Computed values

crystal & space group & system & method & remark & result & experiment \\
\hline
In & I4/mmm & -1.5% biaxial strain in the (100) plane & r2SCAN+SOC & doubtful & energy difference ΔE with respect to the unstrained lattice 2.798 meV atom⁻¹ & - \\
MgV$_{4}$AlC$_{2}$ & P$\bar{6}$m2 & - & PBEsol & - & K$_{0}$ 148 GPa & - \\
SrAc2S2H4 & I4/mmm & - & SOGGA & - & ε$_{s}$ 13 & - \\
3R-YCuO$_{2}$ & - & - & SOGGA & - & mean clamped-ion dielectric constant 5.072; directionally averaged long-wavelength refractive index 2.252; n$_{e}$ − n$_{o}$ -0.138 & - \\
Ca$_{2}$RhNiGe$_{2}$ & P$\bar{4}$m2 & - & HSE06 & - & calculated bandgap 0.0 eV & - \\
trigonal LiNbO$_{3}$ & - & - & HSE06 & - & calculated bandgap 5.1 eV & optical gap 3.78 eV (ferroelectric, direct, optical absorption) \\
Mg$_{2}$Ga$_{2}$O$_{5}$ & R3m & - & TASK & - & electron band mass 0.33 m₀ & - \\
NiMn & R-3m & - & LDA & - & average DOS within approximately ±0.2 eV of the Fermi level 1.625 states/eV per atom; ⟨v$_{F}$⟩ 2.305 10⁵ m/s; maximum site-projected spin moment 0.000 Bohr magnetons & - \\